Computed values

Within r2SCAN meta-GGA, a self-localized hole in 1:2 ordered perovskite barium magnesium tantalate is found to have a trapping energy of 0.50 eV, a level above valence band of 1.68 eV, a distortion energy of 1.18 eV and a hopping barrier of 0.16 eV.
Electron self-trapping in barium metatantalate (BaTa2O6) (space group P-31m) was studied in r2SCAN meta-GGA, where its trapping energy equals 0.99 eV, its level below conduction band equals 2.41 eV, its distortion energy equals 1.42 eV and its hopping barrier equals 0.21 eV.
A self-localized hole in barium disulfide (BaS2) (space group C2/c) was studied in r2SCAN+rVV10, where its trapping energy equals 0.21 eV, its level above valence band equals 0.60 eV and its distortion energy equals 0.39 eV.
Within r2SCAN meta-GGA, electron self-trapping in copper zinc silicon selenide (Cu2ZnSiSe4) (space group Pmn21) (remark: no self-trapped carrier was found) is found to have a trapping energy of 0.00 eV.
Electron self-trapping in hafnium pyroarsenate (HfAs2O7) (space group P21/c) was studied in r2SCAN meta-GGA, where its trapping energy equals 1.25 eV, its level below conduction band equals 3.56 eV, its distortion energy equals 2.31 eV and its hopping barrier equals 0.96 eV.
Within r2SCAN+rVV10, electron self-trapping in Ba2SeS (space group R-3m) (remark: no self-trapped carrier was found) is found to have a trapping energy of 0.00 eV.
Within r2SCAN+rVV10, a self-localized hole in Zn4TeSe3 (space group R3m) (remark: no self-trapped carrier was found) is found to have a trapping energy of 0.00 eV.
A self-localized hole in Cd3ZnTe4 (space group P-43m) was studied in r2SCAN+rVV10 (remark: no self-trapped carrier was found), where its trapping energy equals 0.00 eV.
Electron self-trapping in Na2CuH3 (space group Cmce) was studied in r2SCAN meta-GGA (remark: no self-trapped carrier was found), where its trapping energy equals 0.00 eV.
A self-localized hole in hafnium oxysulfide (HfOS) (space group P213) was studied in r2SCAN meta-GGA (remark: no self-trapped carrier was found), where its trapping energy equals 0.00 eV.
Electron self-trapping in HgZnTe2 (space group P-4m2) was studied in r2SCAN+rVV10 (remark: no self-trapped carrier was found), where its trapping energy equals 0.00 eV.
A self-localized hole in C12H18Al2Cl6S2 (space group C2/c) was studied in r2SCAN+rVV10, where its trapping energy equals 0.25 eV, its level above valence band equals 0.55 eV and its distortion energy equals 0.30 eV.
Within r2SCAN meta-GGA, electron self-trapping in Li2TaNbO6 (space group R3) is found to have a trapping energy of 0.50 eV, a level below conduction band of 1.38 eV and a distortion energy of 0.88 eV.
Within r2SCAN meta-GGA, a self-localized hole in Nb2Pd3Se8 (space group Pbam) (remark: no self-trapped carrier was found) is found to have a trapping energy of 0.00 eV.
Within r2SCAN meta-GGA, electron self-trapping in lithium orthothioborate (Li3BS3) (space group Pnma) is found to have a trapping energy of 0.31 eV, a level below conduction band of 1.44 eV and a distortion energy of 1.13 eV.
Electron self-trapping in Ba6SrZr(BO3)6 (space group R-3) was studied in r2SCAN meta-GGA, where its trapping energy equals 1.08 eV, its level below conduction band equals 2.34 eV and its distortion energy equals 1.26 eV.